Q: What does r2SCAN+D3(BJ)-ATM give for the hexagonal ZnBaSi(11-20) surface [P63/mmc] (slab thickness = 8.6 Å)?
A: The ionization potential is 2.98 eV.

Task: estimate the r2SCAN+D3(BJ) result for a sheet of TeP2O6F2 [P-3] (2 layers).
Answer: ionization potential 7.56 eV

Q: What does r2SCAN+D3(BJ) give for a sheet of In3Ga3S2Te4 [Cm] (1 layer)?
A: The ionization potential is 5.55 eV.

Q: What does HSE06+D3 give for a freestanding sheet of triclinic LiCN4H2O [P-1] (2 ML)?
A: The ionization potential is 6.47 eV.

Q: What does r2SCAN+D3(BJ)-ATM give for the trigonal ordered InP0.75As0.25(11-20) surface [P3m1] (slab thickness = 6.3 Å)?
A: The ionization potential is 5.62 eV.

Q: What does r²SCAN give for the (100) surface of Na2ZnPH [P21/m] (17.9 Å film)?
A: The ionization potential is 2.25 eV.

Task: estimate the rVV10 result for a sheet of CuC4N2H4Cl2 [C2/m] (2 layers).
Answer: ionization potential 5.75 eV

Task: estimate the vdW-DF-cx result for the (11-20) surface of YCuS2 [P3m1] (7.7 Å film).
Answer: ionization potential 4.47 eV

Q: What does GGA-PBEsol give for the (100) surface of CsTl2NbTe4 [I-42m] (8.2 Å film)?
A: The ionization potential is 5.28 eV.

Q: What does HSEsol give for the rhombohedral AgMgCl3(10-11) surface [R-3] (slab thickness = 10.7 Å)?
A: The ionization potential is 8.01 eV.

Q: What does HISS give for the orthorhombic silver antimony sulfide(100) surface [Pnma] (slab thickness = 6.2 Å)?
A: The ionization potential is 6.33 eV.

Q: What does GGA-PBEsol give for the orthorhombic ZrGd2O5(001) surface [Cmcm] (slab thickness = 16.3 Å)?
A: The ionization potential is 3.89 eV.

Q: What does MS0 give for the trigonal CaGeSeO6(11-20) surface [P312] (slab thickness = 4.9 Å)?
A: The ionization potential is 6.66 eV.

Task: estimate the r²SCAN result for the double perovskite lanthanum cobalt manganite(010) surface [P21/c] (slab thickness = 10.8 Å).
Answer: ionization potential 4.86 eV

Q: What does GGA-PBEsol give for the (11-20) surface of Li2Ba2PSb [P-6m2] (9.4 Å film)?
A: The ionization potential is 2.99 eV.

Task: estimate the r2SCAN+D3(BJ)-ATM result for a freestanding sheet of rhombohedral ZnYPS [R-3m] (2 ML).
Answer: ionization potential 6.48 eV

Q: What does PBEsol+D3 give for the tetragonal ordered CsCl0.75Br0.25(100) surface [I4/mmm] (slab thickness = 10.5 Å)?
A: The ionization potential is 5.58 eV.

Task: estimate the GGA-PBEsol result for the tetragonal ordered ZnSn0.5Ge0.5As2(100) surface [I-4] (slab thickness = 8.6 Å).
Answer: ionization potential 4.91 eV

Q: What does r²SCAN give for the monoclinic ZnLiNaSe2(010) surface [C2/m] (slab thickness = 4.0 Å)?
A: The ionization potential is 5.35 eV.

Q: What does HSE give for the trigonal Zn2MgO3(10-10) surface [P-3m1] (slab thickness = 5.2 Å)?
A: The ionization potential is 5.89 eV.

Q: What does r2SCAN+D3(BJ) give for a sheet of GaSBr [Pmn21] (2 layers)?
A: The ionization potential is 6.90 eV.

Task: estimate the GAM result for the tetragonal CaCs2Cl2I2(100) surface [I4/mmm] (slab thickness = 10.8 Å).
Answer: ionization potential 5.28 eV

Task: estimate the GGA-PBEsol result for the (100) surface of SrAu2SnS4 [I222] (12.9 Å film).
Answer: ionization potential 5.62 eV

Q: What does r2SCAN+D3(BJ) give for the tetragonal ordered CdSe0.8Te0.2(100) surface [I-4] (slab thickness = 4.9 Å)?
A: The ionization potential is 5.84 eV.

Task: estimate the LDA result for a freestanding sheet of orthorhombic CrInS3 [Cmc21] (2 ML).
Answer: ionization potential 6.09 eV

Task: estimate the HSEsol result for the tetragonal ordered HgSe0.5Te0.5(110) surface [I-42d] (slab thickness = 6.7 Å).
Answer: ionization potential 5.57 eV

Q: What does HSE give for the monoclinic Ag2ThNa2Se4(001) surface [C2/m] (slab thickness = 6.9 Å)?
A: The ionization potential is 4.29 eV.

Q: What does r²SCAN give for the trigonal Mn2SrF6(10-11) surface [P-31m] (slab thickness = 7.0 Å)?
A: The ionization potential is 4.83 eV.

Task: estimate the GGA-PBEsol result for a (11-20)-oriented slab of ScYRb2S4 (around 8 angstroms thick, outermost rubidium swapped out for cesium).
Answer: ionization potential 4.28 eV

Q: What does r²SCAN give for the (100) surface of BaPdO3 [C2/m] (9.7 Å film)?
A: The ionization potential is 3.98 eV.

Q: What does LDA give for the tetragonal Tl2SeCl2Br4(101) surface [I4/m] (slab thickness = 11.6 Å)?
A: The ionization potential is 6.66 eV.

Q: What does sX-LDA give for the (001) surface of Rb2CdF4 [I4/mmm] (13.8 Å film)?
A: The ionization potential is 7.81 eV.